amorphous In-Ga-Zn oxide (In:Ga:Zn = 2:1:2), metal atom (of those within 4 Å) whose 1s level changes most at an O vacancy (charge +2) by HSE06 ΔSCF on r2SCAN geometries (remark: not checked against measurements; a learned potential made the glass; without the cell's charged background, about 0.2 eV higher per unit of positive charge; some sites include a lasting rearrangement of the glass) => average Ga 2p binding energy shift for 4 sites occupied by Ga, with respect to the Ga average in the defect-free film 0.50 eV, lowest shift in Ga 2p core-electron binding energy (ΔCEBE) among 4 gallium sites, measured from the gallium mean in the defect-free film 0.27 eV, highest Ga 2p core-level shift among 4 Ga sites, relative to the mean Ga 2p binding energy of the defect-free film 0.74 eV, average In 3d binding energy shift for 15 sites occupied by In, with respect to the In average in the defect-free film 0.60 eV, lowest shift in In 3d core-electron binding energy (ΔCEBE) among 15 indium sites, measured from the indium mean in the defect-free film 0.20 eV, highest In 3d core-level shift among 15 In sites, relative to the mean In 3d binding energy of the defect-free film 1.14 eV
baddeleyite (ZrO$_2$), substitutional C impurity at the O site adjacent to a substitutional Ga impurity at the Zr site, charge -3, on the O site with 4 Zr at 2.15 to 2.27 Å, atom: Ga with 3 O at 1.90 to 2.06 Å and 1 C at 1.95 Å, part of the defect by r2SCAN ΔSCF (remark: such values missed their lab check, which had only other elements) => Ga 2p core-level shift with respect to Ga_Zr in the -1 charge state -1.11 eV, initial-state term of ΔE$_B$(Ga 2p) (reference: Ga on the Zr site, defect charge -1) -0.74 eV, final-state contribution to the Ga 2p core-level shift relative to Ga on the Zr site in charge state -1 -0.37 eV